Crystal  Symmetry  System  Theory  Remark  Result
tetragonal strontium titanium trioxide  -  gold on the titanium site (Au_Ti), charge -2, spin 1/2, about C1 symmetry, nucleus: Ti with 6 O at 1.84 to 2.07 Å, 3.87 Å from the atom with the most spin  DD-PBE0 on HSE06 geometries  not checked against measurements; this charge is never the stable one; some of the distortion may be the host's own  quadrupole coupling eQVzz/h of ⁴⁷Ti -27.2 MHz
rutile (titanium(IV) oxide)  -  osmium on the titanium site (Os_Ti), charge -1, spin 1/2, about C2h symmetry, nucleus: Ti with 6 O at 1.87 to 2.05 Å, 2.84 Å from the atom with the most spin, mean of 2 alike  DD-PBE0 on HSE06 geometries  not checked against measurements  quadrupole coupling eQVzz/h of ⁴⁷Ti 12.3 MHz
BN  F-43m  Ti on B's site, charge 0, spin 1/2, about D2d symmetry, nucleus: Ti with 4 N at 1.85 Å, part of the defect and with the most spin  DFT-HSE06  not checked against measurements  quadrupole coupling eQVzz/h of ⁴⁷Ti 41.8 MHz; field-gradient asymmetry η 0.00
cubic magnesium monoxide  Fm3̄m  titanium-boron pair (Ti_Mg–B_Mg), charge 0, spin 3/2, about C1 symmetry, nucleus: Ti with 6 O at 2.08 to 2.26 Å, part of the defect and with the most spin  r2SCAN on HSE06 geometries  not checked against measurements; a state with opposed spins is lower; the ground state is unsure  quadrupole coupling eQVzz/h of ⁴⁷Ti -22.6 MHz
hafnon (hafnium(IV) silicate)  -  vacancy-titanium pair (V_O–Ti_Hf), charge -2, spin 1, about Cs symmetry, nucleus: Ti with 6 O at 2.21 to 2.55 Å, part of the defect and with the most spin  PBEsol on HSE06 geometries  not checked against measurements  quadrupole coupling eQVzz/h of ⁴⁷Ti -16.7 MHz
monoclinic HfO2  P21/c  Ti on Hf's site next to Zr on Hf's site, charge -1, spin 1/2, about C1 symmetry, nucleus: Ti with 7 O at 2.03 to 2.32 Å, part of the defect and with the most spin  DD-PBE0 on HSE06 geometries  not checked against measurements  quadrupole coupling eQVzz/h of ⁴⁷Ti 63.5 MHz
zincblende gallium monoarsenide  F4̄3m  titanium interstitial defect (Tiᵢ), charge +1, spin 3/2, about Td symmetry, nucleus: Ti with 4 Ga at 2.63 Å and 6 As at 2.85 Å, part of the defect and with the most spin  DD-PBE0 on HSE06 geometries  not checked against measurements  quadrupole coupling eQVzz/h of ⁴⁷Ti 0.00 MHz
ordered Hf₀.₅Zr₀.₅O₂  Pc  titanium-lanthanum pair (Ti_Hf–La_Zr), polar orthorhombic phase, Hf and Zr in alternate (001) planes, charge -2, spin 1/2, about C1 symmetry, nucleus: Ti with 7 O at 1.92 to 2.48 Å, part of the defect and with the most spin  DD-PBE0 on HSE06 geometries  not checked against measurements  quadrupole coupling eQVzz/h of ⁴⁷Ti -43.8 MHz